{"formula": "Ag2Al intermetallic", "sg": "P21/m, monoclinic", "xc": "DFT (PBEsol)", "computed energy gap [eV]": 0.00}
{"formula": "BeZnSe2", "sg": "P-4m2", "xc": "PBEsol+D3(BJ)", "computed energy gap [eV]": 2.28}
{"formula": "magnesium lead titanium oxide (MgPbTi2O6)", "sg": "Pmm2, orthorhombic", "xc": "DD-RSH-CAM", "computed energy gap [eV]": 5.22}
{"formula": "Y2Fe4Si3Ge", "sg": "Amm2", "xc": "r2SCAN meta-GGA", "computed energy gap [eV]": 0.00}
{"formula": "Ag3AuCsRbSb2", "sg": "Cm, monoclinic", "xc": "N12", "computed energy gap [eV]": 0.69}
{"formula": "Sc3BiSbTe", "sg": "C2/c", "xc": "DFT (PBEsol)", "remark": "doubtful: it relaxed to a cell whose proportions differ from the given one's by over 8%", "computed energy gap [eV]": 0.00}
{"formula": "Ga3In3SSe2Te3", "sg": "P1, triclinic", "xc": "r2SCAN+D3(BJ)", "computed energy gap [eV]": 0.75}
{"formula": "sinoite (disilicon dinitride oxide)", "case": "-1% uniaxial strain along [001]", "xc": "GLLB-SC", "computed energy gap [eV]": 8.23}
{"formula": "TiMoZn4 intermetallic", "sg": "P4/mmm, tetragonal", "xc": "HSEsol+SOC", "computed energy gap [eV]": 0.00}
{"formula": "hafnium chromium nitride (Hf2CrN)", "sg": "Immm, orthorhombic", "case": "on the lattice of Hf2TiN", "xc": "HSE06 hybrid DFT", "computed energy gap [eV]": 0.00}
{"formula": "hafnium zirconium bromide (HfZrBr8)", "sg": "P2, monoclinic", "xc": "B3PW91", "computed energy gap [eV]": 4.40}
{"formula": "Cd2SSeTeZn", "sg": "C2, monoclinic", "xc": "B1WC", "computed energy gap [eV]": 1.32}
{"formula": "Ag2WSe4", "sg": "I-42m", "xc": "HSE06 hybrid DFT", "computed energy gap [eV]": 1.69}
{"formula": "Cl4F2Rb2Si", "sg": "C2/m, monoclinic", "xc": "BEEF-vdW", "computed energy gap [eV]": 4.21}
{"formula": "LiBiOSe", "sg": "P4/nmm", "xc": "M06", "computed energy gap [eV]": 2.90}
{"formula": "alpha-mercuric sulfide", "observed": "band gap 2.1 eV (red HgS)", "xc": "DFT-LDA", "computed energy gap [eV]": 0.99}
{"formula": "lead bismuth oxide (PbBi2O4)", "sg": "R-3m, rhombohedral", "xc": "DD-r2SCANH", "computed energy gap [eV]": 3.24}
{"formula": "luzonite-type As4Ga3In", "observed": "In0.25Ga0.75As (alloy, F-43m): band gap 1.18 eV (film, strained on GaAs, optical measurement)", "xc": "HSE06 hybrid DFT", "computed energy gap [eV]": 0.92}
{"formula": "Ni2CuSi", "sg": "I4/mmm", "xc": "r2SCAN meta-GGA", "computed energy gap [eV]": 0.00}
{"formula": "Rb2CsKAg4S4", "sg": "C2/m", "xc": "DSH", "computed energy gap [eV]": 2.05}
{"formula": "SrAuNiZn", "sg": "R3m", "xc": "HISS+SOC", "computed energy gap [eV]": 0.00}
{"formula": "BrCaClCs2I2", "sg": "Immm, orthorhombic", "xc": "HSE06 hybrid DFT", "computed energy gap [eV]": 5.27}
{"formula": "AgGeInSe4", "sg": "I-4, tetragonal", "case": "+1% uniaxial strain along [001]", "observed": "unstrained AgGeInSe4 (tetragonal): band gap 1.58 eV", "xc": "HSE06 hybrid DFT", "computed energy gap [eV]": 1.89}
{"formula": "strontium magnesium zinc nitride (Sr2MgZnN)", "sg": "P4/mmm, tetragonal", "xc": "vdW-DF3-opt2", "computed energy gap [eV]": 0.00}